First-principles data

| crystal | system | functional | remark | log10 uptake rate on Ru(0001) minus log10 uptake rate on Si3N4 at 150 °C | log10 uptake rate on Ru(0001) minus log10 uptake rate on Si3N4 at 250 °C | log10 uptake rate on Ru(0001) minus log10 uptake rate on Si3N4 at 350 °C |
|---|---|---|---|---|---|---|
| Ru(0001) (bare) against a-Si3N4 terminated by NH2 at 4.3 per nm² and NH at 4.3 per nm² | initial uptake of bis(ethylcyclopentadienyl)ruthenium after the inhibitor hexafluoroacetylacetone (enol) (100 Pa; a full layer wherever it stays), precursor at 10 Pa | transition-state theory on rev-vdW-DF2//r2SCAN+rVV10 (no better than guessing on published processes) | this method missed its lab check on sticking probabilities; first steps on ideal surfaces, not a film's selectivity; one patch of a glass that a learned potential made; the slab has a lower form; this approach missed its lab check on selectivity; uptake on Ru(0001) is rough | 32.1 | 24.9 | 20.2 |